Computed values

crystal; symmetry; case; functional; remark; result
nickel monoaluminide (NiAl); Pm-3m, no. 221; glide on (110) with slip vector 1/2[1-11], 3% out-of-plane tensile strain, with work against the resulting constant stress counted in the energy; RPBE on r²SCAN geometries; "not checked against measurements; the energy rises all the way to the end"; unstable SFE with both in-plane and out-of-plane relaxation 563 mJ/m²
diamond-cubic Ge; Fd-3m; Na on Ge's site; r²SCAN with HSE06 band edges; "an unsure finite-size correction; this method missed its lab check on levels"; "E_ZPL (hole capture, initial charge -3) 0.49 eV; lattice reorganization energy λ (h⁺ capture, initial q = -3) 0.15 eV; ⟨ħω⟩ (h⁺ capture, initial q = -3) 18 meV; Huang–Rhys factor (lower bound) for hole capture in the -3 charge state 8.5; crossing-point barrier for nonradiative multiphonon hole capture by the center in charge state -3 0.19 eV; full width at half maximum of the emission band at 300 K for hole capture at charge -3 0.21 eV"
OH-terminated α-quartz SiO₂(0001) (geminal silanols, 9.7 OH/nm²); -; "etch step (*O)SiCl3 + HCl(g) + H2O(g) → *OH + H2O(g) + SiCl4(g) (HCl breaking the last Si-O back bond, with H2O as the proton's relay; once the site has reacted with 1 HCl), cell area 1.44 nm²"; HSE06-D3(BJ)//r²SCAN+rVV10 with a ωB97M-V cluster correction; "not checked against measurements; a lower adsorbed state, with the proton already passed, may exist"; combined adsorption energy E_ads of both molecules in the pre-reaction complex (negative if favourable) -0.83 eV
amorphous oxide with a metal composition of In:Ga:Zn = 5:1:6; -; "Ga atom (with a share of the trapped electrons; neighbours O at 1.82, 1.86 and 1.91 Å; nearest metal In at 2.71 Å; 1.48 Å from the defect) at an O vacancy (charge 0; the missing O was bonded to 1 In, 1 Ga and 2 Zn; nearest metals Ga at 1.5 Å, In at 2.0 Å, Zn at 2.1 Å, Zn at 2.8 Å and Zn at 2.9 Å)"; r²SCAN; "not checked against measurements; a learned potential made the glass; with the core hole its sign may differ"; "initial-state Ga 1s core-level shift (CLS) from the mean Ga binding energy in the defect-free film 0.03 eV; defect-induced initial-state shift in the Ga 1s binding energy of the same atom 0.20 eV"
the intermediate in the aqueous cleavage of the Zr-O bond of ZrF3-OZr(OH)3 (a cluster model of ZrO2) by HF; -; "3 further explicit waters, etchant at 1 mol/L, a path on which the metal first binds the new group; at this point: with the bond whole and a new group other than water on the metal"; B3LYP-D4/C-PCM; -; Zr-O bond distance (bond to the leaving group) 2.161 Å
H interstitial near the Si(001) interface with Si₄O₅N₂; -; on the a-Si₄O₅N₂ side, 4.3 Å from interface 1, bonds: 1 N at charge +1, 1 Si at charge -1; HISS; "one site in one model; one charge is only metastable; the same calculation in HSE06 missed its lab check"; "E(+1/0) − E_V, with E_V of Si 1.87 eV; E(0/-1) − E_V, with E_V of Si -0.21 eV"
polar orthorhombic (Pca21) Hf0.5Zr0.5O2 with Y on 6.25% of the cation sites and compensating vacancies on 1.56% of the O sites; -; clamped to the polar phase's (111) plane at -2% biaxial strain, in its own lowest orientation, one quasi-random Hf15Zr15Y2O63 cell; r²SCAN+rVV10; -; "mean q_B(Y) 2.23 e; mean q_B(Hf) 2.72 e; mean q_B(Zr) 2.68 e; mean q_B(O) -1.36 e"
W adatom defect in free-standing monolayer MoSe₂ (2H phase); -; -; dielectric-dependent range-separated hybrid r²SCAN; "the same atoms are lower as another defect; such values missed their lab check"; "E(-/0) - E_VBM 1.78 eV; E_CBM - E(-/0) 0.65 eV; charge-state transition energy E(0/-1) on the absolute vacuum scale -4.20 eV"
F at the Σ11 (113)[1-10] symmetric tilt grain boundary of fcc Cu; -; A = 0.85 nm² per solute; r²SCAN; not checked against measurements; solute segregation energy at the fracture surface, lowest-energy site of both surfaces, relative to a substitutional site in bulk Cu (negative means attraction to the surface) -2.79 eV
initially clean monoclinic ZrO₂(-111) with 10.5 O atoms per nm² replaced by S; -; reaction O(surface) + H2S(g) → S(surface) + H2O(g), 1.33 nm² supercell; RPBE//r²SCAN+rVV10; "not checked against measurements; a rebuilt layer, which a real surface needn't reach"; "coverage-averaged reaction energy, 0 → this coverage 0.54 eV; mean ΔE_rxn from 6.8 nm⁻² up to this coverage 0.79 eV"
the Σ33 (441)[1-10] symmetric tilt grain boundary in CsCl-type RuAl; -; -; LAK + Landauer transport; the same calculation in r2SCAN missed its lab check on pure metals' clean boundaries; "resistance–area product (RA) 0.856 fΩ m²; average electron reflection coefficient 53.9 %; Landauer conductance per unit cross-sectional area 0.6302 ×10¹⁵ S/m²"
HfO2/SiO2 on Si(001); -; "Si atom (bonded to 1 O at 1.65 Å, 1 Cl at 2.08 Å and 2 Si at 2.29 to 2.31 Å; bonded to the added Cl; 0.8 Å into the Si from the Si/SiO2 interface at the channel's upper face) at a Si dangling bond (backed by two Si and one O) with added Cl (charge 0; 0.2 Å into the Si from the Si/SiO2 interface at the channel's upper face) in a stack"; r²SCAN ΔSCF on HSE06 geometries; "atoms' shifts narrowly missed their lab check; one small model of the interface; the frozen core made Si's shifts 12% too large in test molecules"; Si 2p binding energy shift with respect to the same atom without the defect 0.72 eV